DFT results

When Al5PSb4 [Imm2] is calculated with PET-MAD-S 1.6 (machine-learned potential), the formation energy per atom is -0.32 eV/atom.

We ran PBEsol on the rubidium potassium scandium chloride RbK2ScCl6 [R-3, rhombohedral] and found that its formation energy per atom is -2.11 eV/atom.

We ran PET-OMat-S (machine-learned potential) on the barium strontium calcium selenide BaSr2CaSe4 [P2/m, monoclinic] and found that its formation energy per atom is -2.01 eV/atom.

When Cl2 Cs3 I1 [P-3m1, trigonal] is calculated with rSCAN (remark: doubtful: it includes the strain energy of another functional's geometry), the formation energy per atom is -2.08 eV/atom.

When Cu1 In3 P2 S2 [P-4m2, tetragonal] is calculated with LDA, the formation energy per atom is -0.39 eV/atom.

We ran PBEsol on Mo2Ru3Al2Rh [Amm2] and found that its formation energy per atom is -0.23 eV/atom.

When Nb3Mo3IrAl intermetallic [R3, rhombohedral] is calculated with HSE06, the formation energy per atom is -0.28 eV/atom.

When the lanthanum nickel silicide LaNi4Si [Cmmm, orthorhombic] is calculated with PBEsol, the formation energy per atom is -0.56 eV/atom.

We ran r2SCAN+D3(BJ)-ATM on the rubidium rhodium sulfide RbRhS2 [P-3m1, trigonal] and found that its formation energy per atom is -0.97 eV/atom.

When BaScGaTe4 [P-42m] is calculated with LAK (remark: doubtful: it includes the strain energy of another functional's geometry), the formation energy per atom is -1.14 eV/atom.

We ran PBEsol on the nickel indium nitride Ni6In2N [Fm-3m, cubic] and found that its formation energy per atom is -0.16 eV/atom.

When TiRh intermetallic [Cmcm, orthorhombic] is calculated with r2SCAN+SOC, the formation energy per atom is -0.81 eV/atom. In the lab, TiRh (phase not stated) shows a formation enthalpy of -143 kJ/mol (calorimetry at 1400 K, high-temperature mixing calorimetry).

When Na2TlBiIBr5 [P1] is calculated with r2SCAN+D4 (remark: doubtful: it includes the strain energy of another functional's geometry), the formation energy per atom is -1.35 eV/atom.

When MgCrBr6 [R-3] is calculated with MS-PBEl (remark: doubtful: it includes the strain energy of another functional's geometry), the formation energy per atom is -0.82 eV/atom.

We ran PET-OMat-S (machine-learned potential) on the zirconium tin platinum sulfide ZrSnPtS6 [Cm, monoclinic] (remark: doubtful: it includes the strain energy of another functional's geometry) and found that its formation energy per atom is -0.73 eV/atom.

We ran PBEsol on LaAu4Sn intermetallic [P6/mmm, hexagonal] and found that its formation energy per atom is -0.47 eV/atom.

We ran r2SCAN on Mg1 Pb3 S3 Se1 [R3m, rhombohedral] and found that its formation energy per atom is -0.87 eV/atom.

We ran HSE06 on the titanium telluride Ti3Te [Pm-3n, cubic] (remark: doubtful: it includes the strain energy of another functional's geometry) and found that its formation energy per atom is -0.37 eV/atom.

When ZrTaAl4 intermetallic [F-43m, cubic] is calculated with HSE06 (remark: doubtful: it includes the strain energy of another functional's geometry), the formation energy per atom is -0.41 eV/atom.

When AlB2PAs2 [Imm2] is calculated with optB86b-vdW (remark: doubtful: it includes the strain energy of another functional's geometry), the formation energy per atom is -0.15 eV/atom.

We ran r2SCAN+SOC on Ag4Mg2InGa intermetallic [P4/mmm, tetragonal] and found that its formation energy per atom is -0.14 eV/atom.

When tantalum pentoxide [Cmmm, orthorhombic] is calculated with SevenNet-0 (machine-learned potential), the formation energy per atom is -2.89 eV/atom. As measured, Ta2O5 (phase not stated) has a formation enthalpy of -489 kcal/mol (298 K).

When Mg3 S3 Se1 Zn1 [P3m1, trigonal] is calculated with r2SCAN, the formation energy per atom is -1.43 eV/atom.

We ran LAK on TaNbWMo3 [Pm] (remark: doubtful: it includes the strain energy of another functional's geometry) and found that its formation energy per atom is -0.10 eV/atom.

We ran PET-OMat-S (machine-learned potential) on VOs [Pm-3m] and found that its formation energy per atom is -0.24 eV/atom.

We ran PET-OMat-S (machine-learned potential) on the titanium nickel phosphide TiNi2P2 [I4/mmm, tetragonal] and found that its formation energy per atom is -0.71 eV/atom.

When B1 Mg1 N3 Sr2 [P4/mmm, tetragonal] is calculated with rSCAN, the formation energy per atom is -0.90 eV/atom.

We ran HSE06 on the calcium rhodium gallium nitride Ca2RhGaN [P4/mmm, tetragonal] and found that its formation energy per atom is -0.51 eV/atom.

We ran r2SCAN on HfLiNi intermetallic [I4mm, tetragonal] and found that its formation energy per atom is -0.03 eV/atom.

When the zirconium indium boride Zr3InB4 [Pmmm, orthorhombic] is calculated with HSE06, the formation energy per atom is -0.83 eV/atom.

We ran PET-OMat-S (machine-learned potential) on Al1 As2 Ga3 N2 [Fmm2, orthorhombic] and found that its formation energy per atom is -0.25 eV/atom.

When the silver oxide Ag4O3 [I4_1/amd, tetragonal] is calculated with HSE06, the formation energy per atom is 0.10 eV/atom.